Calculated properties

| compound | symmetry | case | functional | remark | result | expt. |
|---|---|---|---|---|---|---|
| monoclinic TaBiBa₂O₆ | - | +1% biaxial strain in the (100) plane | r2SCAN meta-GGA | without LO-TO splitting | highest phonon wavenumber at q = 0 (without LO–TO splitting) 762 cm-1 | - |
| zinc-blende indium nitride | - | +1.2% biaxial strain in the (001) plane | GGA-PBEsol | - | strain energy 1.650 meV/atom; average in-plane normal stress (+ tensile, − compressive) 1.488 GPa | - |
| Li₃Fr₂IBr₄ | Cm, No. 8 | - | PET-MAD-S 1.6+D3(BJ) (machine-learned potential) | - | V/N 32.8 Å³/atom | - |
| CaYTiPt2 | I-4m2 | on the lattice of CaScTiPt2 | GGA-PBEsol | - | density of states N(E) averaged over approximately EF ± 0.2 eV 0.766 states/eV per atom; orientationally averaged unscreened plasma frequency 2.774 eV; ħω_p,ab 2.842 eV; free-carrier plasma energy in the c direction 2.631 eV; direction-averaged resistivity scaling figure of merit (ρ0λ) 17.16 10⁻¹⁶ Ω m²; bulk resistivity × MFP, basal plane 16.65 10⁻¹⁶ Ω m² | - |
| LaSeO₃F | P2₁/m, No. 11 | - | HSE06 hybrid DFT | - | calculated energy gap 5.85 eV | - |
| Ga₂NP | R3m, No. 160 | - | GGA-PBEsol | - | lowest q = 0 optical phonon frequency ν_opt (minus sign if imaginary) 65.10 cm-1 | - |
| La₂O₃ (lanthanum oxide) | R3̄c, No. 167 | - | DFT-LDA | - | ΔHf -3.73 eV/atom | La2O3 (A-type, P-3m1): formation enthalpy = -1794 kJ/mol |
| In₂CuAgTe₄ | I4̄2m, No. 121 | - | HSEsol | - | calculated energy gap 0.58 eV | - |
| HfTiSe3S | C2 | - | HISS | - | hole effective mass (harmonic mean over directions) 0.260 mₑ | - |
| InGaPBi | P3m1, No. 156 | - | WC | - | ΔHf -0.07 eV/atom | - |
| AgGa4AlSe8 | P-42m | - | r2SCAN meta-GGA | - | V/N 25.0 Å³/atom | - |
| LaAgZn2Al | Imm2 | - | GGA-PBEsol | - | density of states N(E) averaged over approximately EF ± 0.2 eV 0.686 states/eV per atom; modulus of rigidity (Hill average) 26.82 GPa; Young's modulus (Voigt–Reuss–Hill average) 72.44 GPa; orientationally averaged unscreened plasma frequency 4.625 eV; direction-averaged resistivity scaling figure of merit (ρ0λ) 12.39 10⁻¹⁶ Ω m²; ν_VRH 0.350 | - |